First-principles data

| crystal | space group | functional | remark | result |
|---|---|---|---|---|
| monoclinic CaV2O6 | C2/m, #12 | r2SCAN with HSE06 band edges | only lower bounds | p-type doping limit above the VBM 1.98 eV; n-type doping limit below the CBM 0.38 eV |
| trigonal Mg2CdO3 | P-3m1, #164 | r2SCAN with HSE06 band edges | - | p-type doping limit above the VBM 0.64 eV; n-type doping limit below the CBM 0.33 eV |
| Er2MgSe4 spinel | - | r2SCAN+rVV10 with HSE06 band edges | - | p-type doping limit above the VBM 0.04 eV; n-type doping limit below the CBM -0.51 eV |
| tetragonal Mg2Zn3SeS4 | I-4m2, #119 | r2SCAN with HSE06 band edges | - | p-type doping limit above the VBM 0.08 eV; n-type doping limit below the CBM 0.08 eV |
| xenotime-type ScAsO4 | - | r2SCAN with HSE06 band edges | - | p-type doping limit above the VBM 1.47 eV; n-type doping limit below the CBM 1.12 eV |
| hexagonal SiP2O7 | P63/m, #176 | r2SCAN with HSE06 band edges | only lower bounds | p-type doping limit above the VBM 1.17 eV |
| hexagonal antiperovskite Ba3SbN | - | r2SCAN+rVV10 with HSE06 band edges | - | p-type doping limit above the VBM 0.20 eV; n-type doping limit below the CBM -0.39 eV |
| W2O3(PO4)2 | Pnma | r2SCAN with HSE06 band edges | - | p-type doping limit above the VBM 1.96 eV |
| zinc blende CdSe | - | r2SCAN+rVV10 with HSE06 band edges | - | p-type doping limit above the VBM -0.21 eV; n-type doping limit below the CBM -0.91 eV |
| triclinic Y3BiO7 | P-1, #2 | r2SCAN with HSE06 band edges | - | p-type doping limit above the VBM 1.35 eV; n-type doping limit below the CBM 0.85 eV |
| LuYO2(O2) | Cm | r2SCAN with HSE06 band edges | only lower bounds | p-type doping limit above the VBM 0.05 eV; n-type doping limit below the CBM 3.12 eV |
| RhAs2 | P21/c | r2SCAN with HSE06 band edges | - | p-type doping limit above the VBM -0.90 eV; n-type doping limit below the CBM -0.81 eV |
| β-Li3PO4 | - | r2SCAN with HSE06 band edges | only lower bounds | p-type doping limit above the VBM 0.57 eV; n-type doping limit below the CBM 1.64 eV |
| HP2-SiS2 | P21/c | r2SCAN with HSE06 band edges | only lower bounds | p-type doping limit above the VBM -0.28 eV; n-type doping limit below the CBM -0.54 eV |
| tetragonal Ag2HgI4 | P-42m, #111 | r2SCAN+rVV10 with HSE06 band edges | - | p-type doping limit above the VBM 0.31 eV; n-type doping limit below the CBM 0.75 eV |
| Cu6As4S9 | P1 | r2SCAN with HSE06 band edges | - | p-type doping limit above the VBM -0.60 eV; n-type doping limit below the CBM 0.57 eV |
| h-BN | P63/mmc | r2SCAN+rVV10 with HSE06 band edges | The perfect crystal gains by a distortion that a defect or a carrier set off in another calculation, so it is probably unstable at 0 K, and these numbers are for the undistorted form | p-type doping limit above the VBM -1.18 eV |
| orthorhombic HgCd2Te3 | Cmc21, #36 | r2SCAN+rVV10 with HSE06 band edges | - | p-type doping limit above the VBM -0.25 eV; n-type doping limit below the CBM -0.14 eV |
| trigonal CsNO2 | P3121, #152 | r2SCAN with HSE06 band edges | only lower bounds | p-type doping limit above the VBM 2.86 eV; n-type doping limit below the CBM 0.05 eV |
| hexagonal Al3BC3 | P63cm, #185 | r2SCAN with HSE06 band edges | - | p-type doping limit above the VBM -0.19 eV; n-type doping limit below the CBM -0.52 eV |
| trigonal Tb2SiCl2 | P-3m1, #164 | r2SCAN+rVV10 with HSE06 band edges | - | p-type doping limit above the VBM 0.30 eV; n-type doping limit below the CBM -1.46 eV |
| triclinic SrSi7P10 | P1, #1 | r2SCAN with HSE06 band edges | - | p-type doping limit above the VBM 0.40 eV; n-type doping limit below the CBM -0.51 eV |
| MgS | F-43m | r2SCAN with HSE06 band edges | - | p-type doping limit above the VBM 0.51 eV; n-type doping limit below the CBM -0.60 eV |
| cubic Ba2ZrTiO6 | Fm-3m, #225 | r2SCAN with HSE06 band edges | only lower bounds | p-type doping limit above the VBM 0.87 eV; n-type doping limit below the CBM -0.52 eV |